Simulation summary

AgMn14S14At in C2, #5; HSE06; formation energy: -1.10 eV per atom
awaruite (FeNi3); r2SCAN; formation energy: -0.13 eV per atom
Y6Mg23 in Fm-3m, #225; BEEF-vdW; formation energy: -0.06 eV per atom
KTaW6S14 in P-6, #174; r²SCAN+rVV10; formation energy: -1.01 eV per atom
CaSn4Te5 in C2/m, #12; r2SCAN; formation energy: -0.58 eV per atom
FeCo2Pt6 in P-31m, #162; r2SCAN; formation energy: -0.18 eV per atom
double perovskite LiLa2NbO6; HSE06; formation energy: -3.16 eV per atom
CsMgAlTe3 in C2/c; r²SCAN+rVV10; formation energy: -1.01 eV per atom
Ba3SrBi2RhIrO10 in C2; r2SCAN; formation energy: -1.93 eV per atom
K3IrSn12 in Fm-3, #202; r²SCAN+rVV10; formation energy: -0.09 eV per atom
La2BiO2 in I4/mmm, #139; r2SCAN; formation energy: -2.93 eV per atom
Hf3NbC4 in P6_3/mmc, #194; PBEsol; formation energy: -0.86 eV per atom